According to r2SCAN, an In atom (bonded to 5 O and 1 H; to 6 O without the defect; 2.19 Å from the defect) at an O vacancy holding one H (charge +1; as H on metal; the missing O was bonded to 2 In and 2 Zn; nearest metals Zn at 2.0 Å, In at 2.2 Å, In at 2.2 Å, Zn at 2.5 Å and Zn at 3.5 Å) in amorphous oxide with a metal composition of In:Ga:Zn = 2:1:1 (remark: not checked against measurements; a learned potential made the glass; without the cell's charged background, about 0.2 eV higher per unit of positive charge; with the core hole its sign may differ) has an In 1s binding energy shift in the initial-state approximation, relative to the In mean in the pristine film of 0.54 eV and an initial-state In 1s core-level binding energy shift relative to the same atom in the defect-free structure of 0.49 eV.

According to r2SCAN with HSE06 band edges, interstitial Cr in BN (F-43m) (remark: a lower state may be missing) has a maximum stable charge state of 3 e and a lowest value of q among the stable charge states of 0.00 e.

At the LAK on r2SCAN geometries level, an O atom (bonded to 1 In, 1 Ga and 2 Zn at 1.85 to 2.21 Å) in amorphous oxide with a metal composition of In:Ga:Zn = 2:2:1 (melt-quench model no. 3, without defects) (remark: such values missed their lab check; a learned potential made the glass) shows a ¹⁷O quadrupole coupling constant (C_Q) of -1.96 MHz.

According to transition-state theory on r2SCAN+rVV10, the reaction C2H2N3* + H2O → triazole + OH* at a full inhibitor layer of 1,2,4-triazole (bound by triazole + OH* → C2H2N3* + H2O; 3.4 per nm²) on amorphous SiO<sub>2</sub> with 4.1 OH/nm² (1.45 nm² supercell, gas pressure 10 Pa) (remark: this method missed its lab check on layers' densities and losses; one patch of a glass that a learned potential made; the loss may only thin the layer; the slab has a lower form) has a log10 of the net turnover frequency in s⁻¹ at 150 °C, neglecting competing reactions of 4.7, a log10 of the net turnover frequency in s⁻¹ at 250 °C, neglecting competing reactions of 4.2, a log10 of the net turnover frequency in s⁻¹ at 350 °C, neglecting competing reactions of 3.7 and a log10 of the net turnover frequency in s⁻¹ at 450 °C, neglecting competing reactions of 3.3.

According to HSE06-D3(BJ)//r2SCAN+rVV10, the reaction AlCl2* + F* + HCl(g) → AlCl3* + HF(g) at a top Al atom (originally bonded to 3 O and 3 F) on fluorinated α-Al<sub>2</sub>O<sub>3</sub>(0001), θ(F) = 15.3 nm⁻² (cell area 1.37 nm²) (remark: not checked against measurements; a state may be metastable) has a ΔE<sub>uptake</sub> of the ligand of 1.20 eV.

At the r2SCAN+rVV10 level, a single Ti adatom on 1 ML pseudomorphic Ti/Ta(110) (remark: this method missed its lab check on metal adatoms; functionals disagree on its spin; the added element's arrangement is assumed) shows a ΔE<sub>ads</sub> from the free atom (negative = exothermic) of -3.697 eV.

According to PBE0-D3(BJ), the gas-phase reaction [GaCl2(OMe)]2 → 2 GaCl2(OMe) (remark: not checked against measurements) has a Δ<sub>diss</sub>H(298 K) of 215.3 kJ/mol and an entropy of reaction at 298 K and 1 bar of 207 J/(mol K).

At the PBEsol level, the Σ77 (645)[11-2] symmetric tilt grain boundary in bcc W (remark: the same calculation in r2SCAN missed its lab check) shows an excess energy of the grain boundary per unit area of 2.594 J/m2.